Computed values

m-ZrO<sub>2</sub> (011) slab in vacuum (P21/c, 8 cation layers), in-plane lattice constants optimized, areas taken before relaxation, unpassivated by HSE06 on r²SCAN+rVV10 geometries (remark: not checked against measurements) -> surface energy per unit area (mean of both faces) 1.5 J/m^2, energy above the bulk monoclinic (P21/c) polymorph 434.3 meV per cation, magnitude of the vacuum potential step across the slab 0.00 eV